Computed values

According to HSE06 (relaxed in HSE06) + transition-state theory with r2SCAN prefactors, interstitial H in amorphous InGaZnO4 of low density (5.53 g/cm³) (168-atom sample no. 2) (remark: a learned potential made the glass; the activation energy is too high, to judge by measurements) has an activation energy of diffusion for the defect in the +1 charge state, 100–400 °C of 1.35 eV and a lg(D_0 / cm² s⁻¹), charge state +1, Arrhenius fit over 100–400 °C of -1.2.